DFT results

With LAK on r2SCAN geometries, we obtain for an O atom (bonded to 3 In and 1 Zn at 1.97 to 2.29 Å) in InGaZnO4 (amorphous, quench rate = 3 K/ps) (defect-free, melt-quenched sample 4) (remark: such values missed their lab check; a learned potential made the glass) a ¹⁷O C_Q of -1.56 MHz.
Calculations on an O atom (bonded to 2 In and 1 Ga at 1.88 to 2.20 Å) in amorphous In-Ga-Zn oxide (In:Ga:Zn = 2:1:1) (defect-free, quenched sample 2) with r2SCAN (remark: such values missed their lab check; a learned potential made the glass) yield a ¹⁷O C_Q of 5.34 MHz and an electric field gradient asymmetry parameter of 0.43.
Calculations on an O atom (bonded to 1 In and 2 Zn; 3.77 Å from the defect) at an O vacancy (charge 0; the missing O was bonded to 2 In and 2 Zn; nearest metals Zn at 1.5 Å, In at 1.9 Å, In at 2.4 Å, Zn at 2.6 Å and Zn at 3.0 Å) in amorphous In-Zn mixed oxide with a molar In-to-Zn ratio of 1:3 with r2SCAN (remark: such values missed their lab check; a learned potential made the glass; it may ionize in a larger cell; includes a lasting rearrangement of the glass) yield a ¹⁷O C_Q of 3.58 MHz and an electric field gradient asymmetry parameter of 0.39.
Calculations on an O atom (bonded to 2 Ga and 1 Zn at 1.85 to 2.00 Å) in amorphous In-Ga-Zn oxide (In:Ga:Zn = 2:2:1) (defect-free, quenched sample 1) with r2SCAN with semicore states (remark: such values missed their lab check; a learned potential made the glass) yield a ¹⁷O C_Q of 5.15 MHz.
Calculations on an O atom (bonded to 2 In, 1 Ga and 1 Zn; to 2 In and 1 Ga without the defect; 3.46 Å from the defect) at an O vacancy (charge 0; the missing O was bonded to 1 In and 3 Zn; nearest metals In at 1.6 Å, Zn at 1.8 Å, Zn at 2.3 Å, Zn at 2.4 Å and Ga at 3.6 Å) in amorphous In-Ga-Zn-O (In:Ga:Zn = 1:1:2) with HSE06 on r2SCAN geometries (remark: such values missed their lab check; a learned potential made the glass) yield a ¹⁷O C_Q of 4.35 MHz.
Calculations on an O atom (bonded to 4 Ga at 1.87 to 2.09 Å) in amorphous In-Ga mixed oxide with a molar In-to-Ga ratio of 1:5 (defect-free, melt-quenched sample 2) with r2SCAN with semicore states (remark: such values missed their lab check; a learned potential made the glass) yield a ¹⁷O C_Q of 2.36 MHz.
With HSE06 on r2SCAN geometries, we obtain for an O atom (neighbours Zn at 1.87 Å (which has 4 O), Zn at 2.07 Å (4 O), In at 2.10 Å (5 O), Zn at 2.44 Å (5 O); 3.99 Å from the defect) at an O vacancy (charge 0; the missing O was bonded to 1 Ga and 2 Zn; nearest metals Ga at 1.5 Å, Zn at 1.7 Å, Zn at 1.7 Å, Zn at 3.4 Å and Zn at 3.4 Å) in amorphous In-Ga-Zn oxide (In:Ga:Zn = 1:1:4) (remark: such values missed their lab check; a learned potential made the glass) a ¹⁷O C_Q of 3.05 MHz and an electric field gradient asymmetry parameter of 0.63.
Calculations on an O atom (bonded to 2 In, 1 Ga and 1 Zn at 1.92 to 2.20 Å) in amorphous In-Ga-Zn-O (In:Ga:Zn = 4:2:3) (defect-free, melt-quenched sample 1) with r2SCAN (remark: such values missed their lab check; a learned potential made the glass) yield a ¹⁷O C_Q of 2.04 MHz and an electric field gradient asymmetry parameter of 0.80.